CH4N2S (P2_12_12, No. 18), at 0.5 GPa by rVV10 (remark: doubtful) → hole mass (harmonic mean over directions) 1.686 m_e
NaGeBiTe3 (P3m1) by optB88-vdW → hole mass (harmonic mean over directions) 0.452 m_e
O1 Se1 Sn1 (P3_1, No. 144), -1% biaxial strain in the (0001) plane by LDA → hole mass (harmonic mean over directions) 1.268 m_e
As1 Mg2 O6 Y1 (R3, No. 146) by rSCAN (remark: doubtful) → hole mass (harmonic mean over directions) 4.180 m_e
As3 B4 Ga1 P1 Sb1 (P1, No. 1), -2% biaxial strain in the (100) plane by r2SCAN → hole mass (harmonic mean over directions) 0.230 m_e, energy relative to the unstrained cell 11.78 meV/atom, mean in-plane stress, positive in tension -6.163 GPa
Ag4 Ge1 S6 Si1 (P1, No. 1), -1% uniaxial strain along [100] by PBEsol → hole mass (harmonic mean over directions) 0.512 m_e, energy relative to the unstrained cell 0.372 meV/atom, uniaxial stress, positive in tension -0.533 GPa
RbCdCl2Br (P4/mmm), +2% uniaxial strain along [001], other dimensions held by r2SCAN+D3(BJ) → hole mass (harmonic mean over directions) 0.579 m_e, energy relative to the unstrained cell 1.744 meV/atom, uniaxial stress, positive in tension 1.138 GPa
wurtzite ZnO (P63mc), +2.4% biaxial strain in the (10-10) plane by SCAN+rVV10 → hole mass (harmonic mean over directions) 0.544 m_e, energy relative to the unstrained cell 7.355 meV/atom, mean in-plane stress, positive in tension 4.386 GPa; vs experiment: unstrained ZnO (wurtzite, P63mc): hole mass 0.59 m_e (single value)